Simulation summary

r²SCAN run on LaRu4B4 (P42/n) finished: real relative permittivity (n² − k²) at 633 nm = 12, dielectric loss factor ε″ at 633 nm wavelength = 24